DFT results

* SiGe (F-43m) with V replacing 3.12% of the Si atoms (7.3×10²⁰ cm⁻³), ordered alloy, periodic array of neutral dopants, at the undoped r2SCAN lattice, no spin-orbit coupling: TASK on r2SCAN geometries (remark: not checked against measurements) energy shift of the top of the valence band on doping, with the cores of the host atoms lined up -0.058 eV, Bloch spectral weight of the VB edge 86 %, V-projected weight of the valence-band edge 10 %, energy of the minority-spin valence band edge relative to the majority-spin edge 0.227 eV, doping-induced conduction band edge shift (aligned at the host cores) 0.044 eV, retained spectral weight at the conduction band minimum (CBM) 72 %
* decomposition of SiBrN(CH3)2* into SiN(CH3)2* and Br* over Si/Ti-terminated TiSi2(131) in the C54 phase (lattice constants ordered a < b < c): optB88-vdW//rev-vdW-DF2 (remark: not checked against measurements; a pose with a barely broken bond is lower) ΔE_rxn (species adsorbed separately) -1.25 eV
* adsorbate-free Ti(0001) surface, ordered monolayer of the carboxylic acid C7H6O2 (R-COOH → RCOO* + ½ H2, R = phenyl), 3.85 molecules per nm², 2 per cell: rev-vdW-DF2 (remark: this kind of calculation missed its lab check; r2SCAN+rVV10's magnetism here may be an artefact; such tilts were far too large; a carboxylate has bent over, and binds through its carbon too; without spin, though the layer may be magnetic) avg. tail tilt vs. surface normal 14.5 deg
* HfSiO4 (space group I4_1/amd), Va_Si–Ti_Hf complex, charge -1, spin 1/2, about C2v symmetry: PBEsol on HSE06 geometries total net spin on hafnium atoms -0.01 electrons, total net spin on oxygen atoms 1.01 electrons, total net spin on silicon atoms 0.00 electrons, total net spin on titanium atoms 0.00 electrons
* galena (PbS), Mo_i defect: DD-RSH-CAM (remark: a lower state may be missing; a further charge may be stable; this method missed its lab check) lowest stable charge state 0.00 e
* gas-phase ion-pair formation e⁻ + Ni(OH)(iPr-amd) → Ni(OH)⁻ + iPr-amd⁺ (rearranged) + e⁻, iPr-amd: N,N'-diisopropylacetamidinato: PBE0-D3(BJ)//ωB97X-D3(BJ) (remark: not checked against measurements; a ground state's spin is unsure) thermochemical onset at 0 K 8.25 eV
* bare rhodium (111) substrate, band of the symmetric N-C stretch of CH3 bonded to N (one mode per cell) at the reacting site before the step NMe2* + H* → HNMe2 (earlier: HNMe2 dissociates at a bond to H), 1.0 nm² cell: r2SCAN+rVV10 (remark: not checked against measurements) infrared intensity I⊥ (per cell, field perpendicular to the surface plane) 5.4 km/mol
* post-reaction complex for the gas-phase ligand metathesis BBr2CH3 + Al(CH3)3 → BBr(CH3)2 + Al(CH3)2Br, singlet: ωB97X-D3(BJ) B–Br distance (bond broken in the reaction) 2.19 Å, Mayer bond order of the reaction's scissile B–Br bond 0.69, Al–C distance (bond broken in the reaction) 3.92 Å, Mayer bond order of the reaction's scissile Al–C bond 0.00, separation of the boron and carbon atoms between which the reaction forms a bond 1.57 Å, B-C Mayer bond order (bond formed by the reaction) 1.30
* a-In-Zn-O (cation ratio In:Zn = 1:1), O atom (bonded to 2 In and 2 Zn; 3.62 Å from the defect) at interstitial H (charge -1; as a hydroxyl; nearest metals Zn at 2.3 Å, Zn at 2.5 Å, In at 2.8 Å, Zn at 3.3 Å and In at 3.3 Å): LAK on r2SCAN geometries (remark: such values missed their lab check; a learned potential made the glass; it may ionize in a larger cell; metals trap two of the electrons, and in HSE06 such forms are almost never as stable as charge +1) ¹⁷O NMR quadrupolar coupling parameter C_Q -2.15 MHz
* the reaction Me-amd* → CH3NC(CH3)NCH2* + H* on Al/Ru-terminated RuAl(110), Me-amd: N,N'-dimethylacetamidinate: RPBE//rev-vdW-DF2 energy barrier for the surface reaction from the adsorbed initial state 0.78 eV
* amorphous Ga-Zn oxide (Ga:Zn = 2:1), Ga atom (neighbours O at 1.81, 1.81, 1.82 and 2.00 Å; nearest metal Ga at 2.76 Å; 2.07 Å from the defect) at an O vacancy (charge +2; the missing O was bonded to 2 Ga and 1 Zn; nearest metals Ga at 2.1 Å, Zn at 2.1 Å, Ga at 2.5 Å, Zn at 2.8 Å and Ga at 3.1 Å): HSE06 on r2SCAN geometries (remark: such values missed their lab check; a learned potential made the glass; includes a lasting rearrangement of the glass) C_Q(⁷¹Ga) 42.0 MHz, EFG tensor asymmetry 0.39
* aqueous oxidation of the Si-Sb bond of SiH2(OH)-SbH2 (a cluster model of antimony-doped silicon) by H2O2 with F⁻, 3 further explicit waters, etchant at 1 mol/L, its parts already together, multistep oxidation: PBE0-D3(BJ)/SMD//B3LYP-D4 (remark: this method missed its lab check; the change with temperature is unreliable) log10 of the per-bond transition state theory rate in s⁻¹ at 80 °C with 1 M preformed etchant complex 1.7
* atomic O on Al(CH3)-precovered (3.3 nm⁻²) Al/Co-terminated CoAl(110), 0.91 nm² cell: optB88-vdW//rev-vdW-DF2 (remark: the same calculation in rev-vdW-DF2 missed its lab check on clean surfaces; the program warned about an electronic state) energy of formation from H2O(g) and H2(g) -0.97 eV, shift in adsorption energy vs. the clean surface (positive if weaker) -0.05 eV
* clean monoclinic HfO2(-111) slab, Si atom (bonded to 4 F, and to O of the surface) of intact adsorbed SiF4, coverage 0.76 per nm²: PBEsol ΔSCF on r2SCAN+rVV10 geometries (remark: not checked against measurements; at best metastable, as a reacted form is lower) silicon 2p3/2 core-electron binding energy shift (ΔCEBE) from Si bonded to 4 F in gaseous SiF4 -2.97 eV
* one additional O atom incorporated in an amorphous Ti47N33O20 matrix, mean over cells: r²SCAN (remark: not checked against measurements; a cell of the glass isn't fully settled; the settled glass's own saddles weren't calculated, which makes the barrier unsure; one hop may have a higher saddle; an unconverged hop may be higher; exchange with the host's own atoms wasn't searched, and may be easier; a learned potential made the glass) zero-point correction to the activation energy of permeation (from triplet O2 gas) 0.01 eV
* Pt (space group Fm-3m), kink in the B step (close-packed, with a triangular microfacet) on the (111) surface, unreconstructed, from the vicinal (9 11 5) surface with kinks 6.9 Å apart and terraces 8.0 Å wide, for the Pt atom with 10 neighbours within 3.32 Å: GGA-PBEsol outward relaxation perpendicular to the vicinal surface relative to the bulk-terminated position 0.17 Å, mean bond-length relaxation (d − d_bulk)/d_bulk 0.4 %, occupied d-band center relative to the Fermi level -2.91 eV
* [Ti(C2H3O2)(H2O)5]²⁺ dissolved in water, pentagonal bipyramidal, doublet, ligand bound by 2 carboxyl O; ligand, in any protonation state: acetate: ωB97M-V/SMD//B3LYP-D4 with no outer waters Wiberg index of the titanium–carboxyl oxygen bond 0.39, lowest Ti–OH2 Wiberg bond index 0.32, largest Ti–O(water) Wiberg bond index 0.38
* Ir (space group Fm-3m), freestanding 3.11-nm-thick (111)-oriented thin film, 14 atomic layers, with 7.8 F atoms/nm² adsorbed in an ordered layer on the top face: PBEsol on rescaled r2SCAN geometries N(EF) per atom of the conductor 1.00 states/(eV atom)
* GaAs, Va_Ga–As_Ga complex, net spin 1 μB at charge 0 and 0 μB at charge -1: DD-r2SCAN + one-dimensional multiphonon theory with HSE06 coupling (remark: from an extrapolated curve; other routes probably dominate; such values missed their lab check badly, and real capture can be far faster) σn (direct multiphonon, 300 K, q = 0) 7.9e-23 cm²
* amorphous In-Ga-Zn oxide (In:Ga:Zn = 4:1:1), O atom (neighbours In at 2.03 Å (which has 5 O), In at 2.11 Å (5 O), In at 2.19 Å (4 O); 2.59 Å from the defect) at an O vacancy (charge +2; the missing O was bonded to 3 In; nearest metals In at 2.3 Å, In at 2.5 Å, In at 2.8 Å, In at 3.0 Å and In at 3.1 Å), 1 eV broadening, energy scale calibrated to ZnO's measured peak: LAK with a full core hole on r2SCAN geometries (remark: such values missed their lab check; a learned potential made the glass) oxygen K-edge XAS onset (0.25 Mb cross-section threshold) 530.79 eV, O K-edge absorption centroid position in the 528–548 eV window 538.17 eV, O K-edge XANES peak energy (peak 1 of 3) 532.4 eV, O K-edge NEXAFS peak energy (2nd peak out of 3) 536.1 eV, photon energy at the 3rd of 3 O K-edge absorption maxima 544.9 eV
* BH2N(C(CH3)(NCH3))(CH3)* → BHN(C(CH3)(NCH3))(CH3)* + H* on the Ru(10-11) surface: harmonic transition-state theory on optB88-vdW//rev-vdW-DF2 (remark: the same calculation in rev-vdW-DF2 missed its lab check on barriers) log10 of the reverse rate coefficient in s⁻¹ per surface site at 300 °C, for unit coverages of the reacting species 8.8, log10 γ at 300 °C, γ = reaction probability per gas-surface collision 0.0
* hydroxyl-covered hexagonal La2O3(0001) bearing 10.0 OH groups per square nanometer, surface O atom (bonded to 2 La, and to Ta of the adsorbate; level with the adsorbate-free surface's top heavy atom) beside the adsorbed product of the step O-H* + O-Ta(NMe2)4* → (O)2Ta(NMe2)3* + HNMe2 (earlier: Ta(NMe2)5 binds at O-H and loses NMe2 as HNMe2), coverage 0.83 per nm²: r2SCAN ΔSCF on r2SCAN+rVV10 geometries (remark: its lab check passed, but had no case like this; one of several forms of this termination; the surface is metastable, as it has a lower form; the substrate's O line converged slowly; the product may have lower forms) initial-state term of ΔEB(O 1s) relative to the substrate line 0.46 eV
* Ta(NMe2)5 adsorbed on bare Cu2O(111), coverage 0.81 per nm², intact: r2SCAN+rVV10 (remark: not checked against measurements) electronic adsorption energy ΔE_ads, exothermic negative -2.44 eV
* β-Si3N4, O_i–O_N complex, on the N site with 3 Si neighbours at a mean 1.73 Å, net spin 1 μB at charge 0 and 0 μB at charge -1: HISS (remark: from an extrapolated curve; such barriers missed their lab check, and real ones can be far lower) Marcus barrier for conduction-band electron capture by the 0 charge state 1.66 eV, Eb,p (classical, CC diagram, q = -1 before capture) 0.00 eV, Marcus hole-capture barrier, q = -1 0.00 eV
* clean (100) facet of the cubic polymorph of TaN (distorted structure), O atom (bonded to H and C, and to Ta of the surface) of intact adsorbed EtCOOH, coverage 0.65 per nm²: r2SCAN ΔSCF on r2SCAN+rVV10 geometries (remark: not checked against measurements; the thin slab distorts; the surface is metastable, as it has a lower form; the slab is probably too thin, so it may be 0.4 eV off; at best metastable, as a reacted form is lower) core-level O 1s binding-energy shift (relative to O bonded to H and C in gaseous EtCOOH, after adding the adsorbate-free surface's work function) -3.00 eV, initial-state part of the O 1s shift (relative to O bonded to H and C in gaseous EtCOOH, after adding the adsorbate-free surface's work function) 0.13 eV, final-state (screening) part of the O 1s shift (relative to O bonded to H and C in gaseous EtCOOH, after adding the adsorbate-free surface's work function) -3.13 eV
* amorphous InGaZnO_x (In/Ga/Zn molar ratio 3/2/1), Ga atom (bonded to 5 O; 3.29 Å from the defect) at an O vacancy holding two H (charge 0; as two H on metals; the missing O was bonded to 3 In and 1 Ga; nearest metals In at 2.1 Å, Ga at 2.2 Å, In at 2.4 Å, In at 2.4 Å and Ga at 3.7 Å): HSE06 on r2SCAN geometries (remark: such values missed their lab check; a learned potential made the glass) C_Q(⁷¹Ga) -30.7 MHz
* gas-phase dissociative electron attachment e⁻ + Nb(SiMe3)Cl4 → NbCl4 + SiMe3⁻: B2GP-PLYP-D3(BJ)//ωB97X-D3(BJ) (remark: not checked against measurements) thermochemical onset at 0 K 1.03 eV
* neutral Al–N bond hydrolysis in Al(OH)2(H2O)–NH2 (AlN cluster model) in water, 3 further explicit waters, in pure water, hydrolysis: ωB97M-V/SMD//B3LYP-D4 (remark: this method missed its lab check; the change with temperature is unreliable; the metal has fewer neighbors than in many solids, so may react far more easily than its film; the metal may hold too few waters; ωB97M-V's barriers on metals are below measured ones) maximum Gibbs energy rise from the reactants or any minimum to a later transition state at 80 °C 42.8 kJ/mol, common logarithm of the transition-state theory (TST) rate per bond per second in pure water at 80 °C 6.5, maximum Gibbs energy rise from the reactants or any minimum to a later transition state at 160 °C 55.4 kJ/mol, common logarithm of the transition-state theory (TST) rate per bond per second in pure water at 160 °C 6.3
* 0.5 ML O(3-fold hollow)/W(110)-(2×1), C atom (in C2H6N; bonded to 3 H and N; one of 2 alike) of the adsorbed product of the step Hf(NMe2)4 → Hf(NMe2)3* + NMe2*, coverage 0.88 per nm²: PBEsol ΔSCF on r2SCAN+rVV10 geometries (remark: its lab check passed, but had no case like this; the product may have lower forms) C 1s binding energy (referenced to the Fermi level, calibrated to one measured line) 285.21 eV
* AlN(10-10) (clean surface), C atom (in C4H10AlO; bonded to H, O and 2 C) of reacted AlMe2(OiPr) (split into C4H10AlO (on Al and N) and CH3 (on Al)), coverage 0.59 per nm²: HSE06 ΔSCF on r2SCAN+rVV10 geometries (remark: its lab check passed, but had no case like this; other products may be lower) binding energy Eb of the carbon 1s level with respect to the vacuum level of the surface without adsorbates (calibrated to one measured line) 291.72 eV
* adsorbate-free Si0.5Ge0.5(100) with p(2×2) dimer buckling, one impact of a neutral 50 eV Ar atom, incident at 55° from the normal, on a line that passes 1.65 Å from Ge at the top and 1.99 Å from Ge 1.5 Å below the top, slab at 0 K, at the moment of the greatest force on the projectile: PBEsol on r2SCAN geometries (remark: not checked against measurements; one trajectory, not a mean) potential energy change ΔE_pot from the resting slab and far-off projectile 10.11 eV
* 4H-SiC (space group P6_3mc), Mg_Si–B_Si complex, 4H polytype, charge -1, C1 symmetry, local vibrational mode: the highest of 3, mostly of atoms other than the defect's B, in a phonon gap: PBEsol at r2SCAN's lattice (remark: its lab check passed, but had no case like this; the ground state's spin is unsure) harmonic wavenumber 711 cm⁻¹